First-principles data

crystal, space group, system, method, remark, result
B2 Na2 Se7, P-1, "neutral V_Se defect (site 2 of 4), 44-atom host supercell", HSE06, -, displacement d_max of the most displaced host atom 1.157 Å
Hg4 Se6 Si1, Cc, "neutral V_Se defect (site 4 of 6), 44-atom host supercell", vdW-DF-cx, -, calculated max. energy gap near EF 0.601 eV; calculated electronic gap between occupied and empty levels 0.601 eV
Cu3 In4 Ni5, P3m1, "Cd_In defect (next to 3 Cu, 3 In and 8 Ni), substitution level 1/12", PBEsol, -, energy of substitution 0.32 eV
Zr3Nb2MoN6, P-6m2, -, r2SCAN+SOC, -, heat of formation -1.37 eV atom⁻¹
B2 Cl1 F9 Ni2, P1, near pair, PBEsol, not the ground state, total spin magnetic moment of the cell 8 μB; maximum local spin moment 1.697 μB; pair binding energy (negative = bound) 0.776 eV
Nb1 Ta1 V1 W1, F-43m, "(110)-oriented surface, film 9.0 angstroms in thickness", HSE06, -, WF 4.78 eV
Sc12Ga2AlZn, Imm2, -, PET-OMAD-S (machine-learned potential), -, aggregate shear-wave velocity VS 3.134 km/s; Debye temperature from elastic constants 378.4 K
NaCuF3 (sodium copper trifluoride), Pnma, -, r2SCAN, doubtful, harmonic average of the effective mass of holes over crystal directions 7.287 m_0
Pd7 Sn1, Fm-3m, -, r2SCAN, -, lattice parameter along the a axis 7.919 Å
InGa4P2Sb3, Cm, "As substituting for Sb (next to 2 Ga and 2 In), 1 in 9", PBEsol, -, DOS near EF (about ±0.4 eV) 0.041 states/eV per atom
Cs2 Te3, Cmc21, "(110)-oriented surface, film 13.7 angstroms in thickness", PBEsol, -, ionization potential (IP) 4.04 eV
Ni5 Si1, Pmmn, -, PBEsol, -, heat of formation -0.33 eV atom⁻¹
Bi1 Cu1 F2 S1, Cmcm, "(110)-oriented surface, film 11.0 angstroms in thickness", r2SCAN, -, calculated band gap 2.15 eV
As2 Br2 Mo1 W1, P3m1, "neutral Mo_W defect, 24-atom host supercell", evGW0@r2SCAN, -, calculated max. energy gap near EF 0.919 eV; calculated electronic gap between occupied and empty levels 0.919 eV
Al4 Pt2 Rh1 Ru1, P4mm, "(110)-oriented surface, film 6.5 angstroms in thickness", r2SCAN+SOC, doubtful: it includes the strain energy of another functional's geometry, surface energy per unit area 1.62 J/m^2
Pt2Cu5, C2/c, "(001) surface, 6.8 Å film", r2SCAN, -, surface energy per unit area 2.06 J/m^2